DFT results

compound  symmetry  system  theory  N↑ − N↓ summed over all Al atoms [electrons]  N↑ − N↓ summed over all O atoms [electrons]  N↑ − N↓ summed over all Zr atoms [electrons]
alpha-Al2O3  R-3c, no. 167  pair made of Zr replacing Al and Zr replacing Al (Zr_Al–Zr_Al), charge state -1, total spin 1/2, approximate point group Ci (-1)  hybrid DFT (HSE06)  0.03  0.30  0.67